Simulation summary

Calculations on the initial uptake of MoOF4 after the inhibitor (dimethylamino)trimethylsilane (100 Pa; a full layer wherever it stays) on bare TiN(100) versus amorphous SiO2 with 4.1 OH per nm² (precursor at 10 Pa) with transition-state theory on r2SCAN+rVV10 (no better than guessing on published processes) (remark: this method missed its lab check on sticking probabilities; first steps on ideal surfaces, not a film's selectivity; one patch of a glass that a learned potential made; the slab has a lower form; this approach missed its lab check on selectivity) yield a log10 of the uptake rate on TiN(100) over that on SiO₂ at 250 °C of 11.2.